HSE run on regular O atom near the amorphous Al2O3/bixbyite In2O3(001) interface, 0.1 Å into the amorphous Al2O3 from interface 1, total charge +1, reaction: O-H → H on another O, sought towards the channel's middle (remark: one path at one site in one model; not checked against measurements) finished: Ea (forward) = 0.02 eV, barrier height for the reverse reaction = 0.69 eV, energy change of the reaction (products minus reactants) = -0.67 eV
PBEsol ΔSCF on HSE06 geometries run on SiO2/Si(001) stack, Si atom (bonded to 1 F at 1.61 Å and 3 Si at 2.33 to 2.43 Å; bonded to the added F; 0.8 Å into the Si from the interface) at a Si dangling bond (backed by three Si) with added F (charge 0; at the interface) in a stack (remark: atoms' shifts narrowly missed their lab check; one small model of the interface; the frozen core made Si's shifts 12% too large in test molecules) finished: Si 2p XPS chemical shift from the mean binding energy inside the defect-free silicon = 0.96 eV, ΔE_init(Si 2p) relative to the mean binding energy inside the defect-free Si = 0.65 eV, final-state relaxation part of the Si 2p chemical shift vs. the average line inside defect-free silicon = 0.31 eV
RPBE//rev-vdW-DF2 run on bond scission of adsorbed Al(CH3)F2 that gives Al(CH3)F* and F* on molybdenum (111) (remark: this method puts whole depositions too far uphill) finished: reaction energy relative to isolated adsorbed species, without coadsorbate interactions = 0.43 eV
HSE06 ΔSCF on r2SCAN+rVV10 geometries run on AlN(0001) with 75% F coverage relative to the top-layer Al sites, Cl atom (bonded to Hf, and to Al of the surface; one of 2 alike) of intact adsorbed HfCl4, surface coverage 1.00 nm⁻² (remark: its lab check passed, but had no case like this; the slab has an unscreened polarization field; the slab's own field lowers the top's lines by roughly 0.55 eV against the substrate's; a bond of the surface opens) finished: binding energy Eb of the chlorine 2p3/2 level with respect to the vacuum level of the surface without adsorbates (calibrated to one measured line) = 205.67 eV